Computed values

formula; symmetry; system; method; remark; result
CaTe2O5; P21/c; Ni on Te's site, site 4e at 0.35 0.14 0.49; HSE06; -; "ε(2+/+) − E_v 0.12 eV; E_c − ε(2+/+) 4.60 eV; ε(+/-) − E_v 1.53 eV; E_c − ε(+/-) 3.18 eV; ε(-/2-) − E_v 1.89 eV; E_c − ε(-/2-) 2.82 eV"
CuP2Se; Pbca, #61; hole self-trapping; r2SCAN+rVV10; no self-trapped carrier was found; E_ST 0.00 eV
diaboleite (Pb2Cu(OH)4Cl2); -; (1 0 2) surface, Pb-terminated, with 2 O beneath, from the bulk band edges; HSE06; -; conduction band minimum below the vacuum level 2.51 eV
Co2GaGe2; P-3m1; (10-10) surface, ending in CoGe over CoGe; r2SCAN; -; workfunction 4.69 eV
Ba2MgB6O12; R-3, #148; V_Ba^×, μ_Ba at the Ba-rich limit; r2SCAN; -; "unrelaxed E_form 12.15 eV; variation of the total magnetic moment 2 μ_B"
BaMoF6; P-1; (01-1) surface, ending in F over F, F and BaMo, from the bulk band edges; r2SCAN+U; -; ionization potential 6.92 eV
rutile RhO2(1 0 0) slab; -; O-terminated, with Rh beneath; r2SCAN; -; workfunction 6.39 eV
Sr2Pt2In(1 1 0) slab; C2/c, #15; Pt-terminated, with Sr beneath and, on the other side, terminated by 2 Sr, with Pt beneath; r2SCAN; -; "average surface formation energy 0.92 J m⁻²; mean direction-averaged surface stress (tensile positive) 0.4 N/m"
LaNiZn; P-62m; (11-21) surface, ending in half a plane of Zn over Ni; r2SCAN; -; workfunction 3.28 eV
iron pyrite (FeS2); -; (1 1 0) surface, S-terminated, with Fe2S2 beneath; r2SCAN; -; vertical relaxation of surface sulfur (negative towards the centre of the slab) -0.12 Å
TeSe5; C2, #5; Cl_Se, multiplicity 4, Wyckoff letter c, fractional position 0.11, 0.62, 0.82; HSE06; -; "ε(+/0) − E_v 0.63 eV; E_c − ε(+/0) 0.75 eV; ε(0/-) − E_v 1.11 eV; E_c − ε(0/-) 0.27 eV"
ordered Mg0.75Zn0.25O; Cm, #8; migration of the Mg interstitial, ion charge: 2, path: the easiest; HSE06 on a learned potential's paths; -; migration energy barrier 0.73 eV